| Crystal | Space group | Method | Result |
|---|---|---|---|
| C5H10 | P21/c | r²SCAN+rVV10 | electron density of states mass 1.3 m_e; effective density of conduction states at 300 K 3.6e+19 per cm³; distance to the next conduction band 0.46 eV; hole mass 3.7 m_e; hole density of states mass 5.7 m_e; effective density of valence states at 300 K 3.4e+20 per cm³ |
| Ra2HgO2I2 | C2/m | r²SCAN shifted to the HSE06 gap+SOC | refractive index at long wavelengths 2.03; electronic permittivity 4.13; refractive index at 589 nm 2.09; birefringence at long wavelengths 0.083; birefringence at 589 nm 0.090; Abbe number 24 |
| Sc5ZrIr6 | Immm | r2SCAN | electrons per atom (filled shells, Sc 3d) 1.8; band centre from the Fermi level (filled shells, Sc 3d) -3.23 eV; electrons per atom (filled shells, Zr 4d) 3.0; band centre from the Fermi level (filled shells, Zr 4d) -3.73 eV; electrons per atom (filled shells, Ir 5d) 8.1; band centre from the Fermi level (filled shells, Ir 5d) -3.33 eV |
| GdOF | P4/nmm | HSE06 | calculated least direct gap 6.67 eV |